Calculated properties

With hybrid DFT (HSE06), we obtain for Rb2PdBr2ClI (Amm2) a G_VRH of 5.60 GPa, a VRH-averaged elastic modulus E of 14.06 GPa, an energy relative to the composition-weighted average of Rb2PdCl3I and Rb2PdBr3I in their Amm2 forms of 1.354 meV per atom, a Poisson's ratio from the Hill-averaged bulk and shear moduli of 0.256, a polycrystalline longitudinal elastic wave velocity vl of 2.177 km s⁻¹ and a polycrystalline transverse sound velocity of 1.247 km s⁻¹.